## MgNiFe4O8 (C2/m), 300 K
r²SCAN+U results
ω at 50% κph accumulation: 77 cm-1
ω at 90% κph accumulation: 181 cm-1

## Sr2VS4 (Pnn2), 300 K
r²SCAN+rVV10 results
lattice contribution to the thermal conductivity parallel to a: 0.72 W/(m K)
b-direction phonon thermal conductivity kph: 0.69 W/(m K)
c-axis lattice thermal conductivity: 0.64 W/(m K)